formula, space group, functional, result
TcPaFeO6, "P-31c, trigonal", r2SCAN+U, hole effective mass in the ab plane 6.8 mₑ; m_h* along c 2.9 mₑ
La4RhAu, P4/mcc, DFT-r2SCAN, modulus of elasticity in shear 7.3 GPa; modulus of elasticity 20.8 GPa; Poisson ratio 0.43; D_calc 7.99 g/cm³; inverse volume compressibility 48.5 GPa; elastic anisotropy index Aᵁ 1.8